Computed values

amorphous Ga-Zn-O with Ga:Zn = 2:1, O atom (bonded to 2 Ga and 1 Zn; 3.56 Å from the defect) at an O vacancy (charge +2; the missing O was bonded to 2 Ga and 2 Zn; nearest metals Ga at 2.1 Å, Zn at 2.2 Å, Ga at 2.4 Å, Ga at 3.5 Å and Zn at 3.5 Å)
functional: HSE06 on r²SCAN geometries
remark: such values missed their lab check; a learned potential made the glass; includes a lasting rearrangement of the glass
quadrupole coupling C_Q of ¹⁷O: 6.43 MHz

amorphous mixed oxide of indium, gallium and zinc in the atomic proportions 1:2:1, O atom (bonded to 2 In and 1 Ga; 3.83 Å from the defect) at interstitial H (charge +1; as a hydroxyl; nearest metals Ga at 2.3 Å, Ga at 2.4 Å, In at 2.8 Å, Ga at 2.9 Å and In at 3.0 Å)
functional: r2SCAN meta-GGA
remark: such values missed their lab check; a learned potential made the glass; includes a lasting rearrangement of the glass
quadrupole coupling C_Q of ¹⁷O: 5.26 MHz
field-gradient asymmetry η: 0.43

amorphous Ga-Zn-O with Ga:Zn = 5:1, O atom (bonded to 3 Ga; 2.45 Å from the defect) at an O vacancy holding one H (charge +1; as H on metal; the missing O was bonded to 3 Ga; nearest metals Ga at 1.6 Å, Ga at 2.0 Å, Ga at 3.0 Å, Ga at 3.1 Å and Zn at 3.3 Å)
functional: LAK on r²SCAN geometries
remark: such values missed their lab check; a learned potential made the glass; includes a lasting rearrangement of the glass
quadrupole coupling C_Q of ¹⁷O: 5.13 MHz

amorphous mixed oxide of indium, gallium and zinc in the atomic proportions 3:2:1, O atom (bonded to 2 In and 1 Ga; 3.30 Å from the defect) at an O vacancy holding two H (charge 0; as two H on metals; the missing O was bonded to 1 In, 1 Ga and 1 Zn; nearest metals Ga at 1.8 Å, Zn at 1.9 Å, In at 2.2 Å, Ga at 3.2 Å and Ga at 3.5 Å)
functional: HSE06 on r²SCAN geometries
remark: such values missed their lab check; a learned potential made the glass; the sign means little, as η is near 1
quadrupole coupling C_Q of ¹⁷O: -4.33 MHz

amorphous mixed oxide of indium, gallium and zinc in the atomic proportions 4:1:1, O atom (bonded to 2 In and 1 Ga; 3.36 Å from the defect) at an O vacancy holding one H (charge -1; as H on metal; the missing O was bonded to 4 In; nearest metals In at 1.8 Å, In at 2.1 Å, In at 2.5 Å, In at 2.5 Å and Ga at 3.4 Å)
functional: HSE06 on r²SCAN geometries
remark: such values missed their lab check; a learned potential made the glass; it may ionize in a larger cell; metals trap two of the electrons, and in HSE06 such forms are almost never as stable as charge +1
quadrupole coupling C_Q of ¹⁷O: 4.82 MHz

amorphous Ga-Zn-O with Ga:Zn = 1:1, O atom (bonded to 1 Ga and 3 Zn; 3.60 Å from the defect) at an O vacancy holding one H (charge -1; as H on metal; the missing O was bonded to 2 Ga and 1 Zn; nearest metals Ga at 1.8 Å, Ga at 1.8 Å, Zn at 2.4 Å, Zn at 3.0 Å and Zn at 3.3 Å)
functional: HSE06 on r²SCAN geometries
remark: such values missed their lab check; a learned potential made the glass; metals trap two of the electrons
quadrupole coupling C_Q of ¹⁷O: -3.17 MHz

a-InGaZnO<sub>4</sub>, O atom (bonded to 1 In, 1 Ga and 2 Zn; 3.60 Å from the defect) at an O vacancy (charge +2; the missing O was bonded to 1 In, 1 Ga and 2 Zn; nearest metals Zn at 2.2 Å, Zn at 2.4 Å, Ga at 2.5 Å, In at 2.6 Å and Ga at 3.5 Å)
functional: r2SCAN meta-GGA
remark: such values missed their lab check; a learned potential made the glass; the sign means little, as η is near 1
quadrupole coupling C_Q of ¹⁷O: -0.79 MHz
field-gradient asymmetry η: 0.98

amorphous In-Ga-O with In:Ga = 2:1, O atom (bonded to 3 In; 2.77 Å from the defect) at an O vacancy with one H 4.3 Å away (charge -1; as H on metal; the missing O was bonded to 2 In and 1 Ga; the metals nearest to the vacant site are In at 1.8 Å, In at 2.0 Å, In at 2.2 Å, In at 2.3 Å and In at 3.8 Å)
functional: r2SCAN meta-GGA
remark: such values missed their lab check; a learned potential made the glass; it may ionize in a larger cell; metals trap two of the electrons, and in HSE06 such forms are almost never as stable as charge +1
quadrupole coupling C_Q of ¹⁷O: 5.08 MHz
field-gradient asymmetry η: 0.88

amorphous In-Ga oxide (In:Ga = 1:5), O atom (bonded to 3 Ga; 2.84 Å from the defect) at an O vacancy with two H 4.2 and 7.2 Å away (charge +2; as one H on metal and a hydroxyl; the missing O was bonded to 3 Ga; the metals nearest to the vacant site are Ga at 1.9 Å, Ga at 2.2 Å, Ga at 2.3 Å, Ga at 3.0 Å and Ga at 3.0 Å)
functional: r2SCAN meta-GGA
remark: such values missed their lab check; a learned potential made the glass
quadrupole coupling C_Q of ¹⁷O: 5.56 MHz
field-gradient asymmetry η: 0.47

amorphous Ga-Zn-O with Ga:Zn = 1:5, O atom (bonded to 4 Zn at 1.94 to 2.05 Å), pristine, quenched model 5
functional: r2SCAN meta-GGA
remark: such values missed their lab check; a learned potential made the glass
quadrupole coupling C_Q of ¹⁷O: -2.45 MHz
field-gradient asymmetry η: 0.14

amorphous mixed oxide of indium, gallium and zinc in the atomic proportions 5:1:6, O atom (neighbours Zn at 1.98 Å (which has 4 O), Zn at 1.98 Å (4 O), Zn at 2.07 Å (4 O), In at 2.17 Å (5 O); 2.45 Å from the defect) at an O vacancy holding one H (charge +1; as H on metal; the missing O was bonded to 2 In and 2 Zn; nearest metals In at 1.8 Å, In at 2.1 Å, Zn at 2.4 Å, Zn at 2.7 Å and Zn at 2.9 Å)
functional: LAK on r²SCAN geometries
remark: such values missed their lab check; a learned potential made the glass; includes a lasting rearrangement of the glass
quadrupole coupling C_Q of ¹⁷O: 2.35 MHz
field-gradient asymmetry η: 0.48

amorphous In-Zn-O with In:Zn = 1:1, O atom (bonded to 2 In and 2 Zn; 2.51 Å from the defect) at an O vacancy with one H 2.0 Å away (charge -1; as H on metal; the missing O was bonded to 1 In and 3 Zn; the metals nearest to the vacant site are In at 1.6 Å, Zn at 1.9 Å, Zn at 2.1 Å, Zn at 2.6 Å and Zn at 3.3 Å)
functional: HSE06 on r²SCAN geometries
remark: such values missed their lab check; a learned potential made the glass; it may ionize in a larger cell; metals trap two of the electrons, and in HSE06 such forms are almost never as stable as charge +1
quadrupole coupling C_Q of ¹⁷O: -3.49 MHz

amorphous In-Ga-Zn oxide (In:Ga:Zn = 5:1:3), O atom (bonded to 4 In; 2.70 Å from the defect) (the higher in coupling of 2 such) at an O vacancy holding one H (charge -1; as H on metal; the missing O was bonded to 4 In; nearest metals In at 1.8 Å, In at 1.9 Å, In at 2.1 Å, In at 2.8 Å and Ga at 3.7 Å)
functional: r2SCAN meta-GGA
remark: such values missed their lab check; a learned potential made the glass; it may ionize in a larger cell; metals trap two of the electrons, and in HSE06 such forms are almost never as stable as charge +1
quadrupole coupling C_Q of ¹⁷O: -2.40 MHz
field-gradient asymmetry η: 0.89

amorphous In-Ga-O with In:Ga = 3:1, O atom (bonded to 3 In; to 4 In without the defect; 3.25 Å from the defect) at interstitial H (charge +1; as a hydroxyl; nearest metals In at 2.7 Å, In at 2.7 Å, In at 2.8 Å, Ga at 3.1 Å and In at 3.5 Å)
functional: HSE06 on r²SCAN geometries
remark: such values missed their lab check; a learned potential made the glass
quadrupole coupling C_Q of ¹⁷O: 4.30 MHz

amorphous In-Zn-O with In:Zn = 5:1, O atom (bonded to 3 In and 1 Zn; 3.41 Å from the defect) at interstitial H (charge -1; as a hydroxyl; nearest metals Zn at 2.5 Å, Zn at 2.6 Å, In at 2.7 Å, In at 2.7 Å and In at 2.8 Å)
functional: LAK on r²SCAN geometries
remark: such values missed their lab check; a learned potential made the glass; it may ionize in a larger cell; metals trap two of the electrons, and in HSE06 such forms are almost never as stable as charge +1
quadrupole coupling C_Q of ¹⁷O: -0.96 MHz

amorphous In-Ga-Zn oxide (In:Ga:Zn = 1:4:1), O atom (bonded to 3 Ga and 1 Zn; 3.07 Å from the defect) at an O vacancy holding one H (charge -1; as H on metal; the missing O was bonded to 2 Ga; nearest metals Ga at 1.9 Å, Ga at 2.3 Å, Zn at 2.6 Å, Ga at 2.9 Å and Zn at 3.0 Å)
functional: r2SCAN meta-GGA
remark: such values missed their lab check; a learned potential made the glass; metals trap two of the electrons, and in HSE06 such forms are almost never as stable as charge +1
quadrupole coupling C_Q of ¹⁷O: -1.43 MHz
field-gradient asymmetry η: 0.70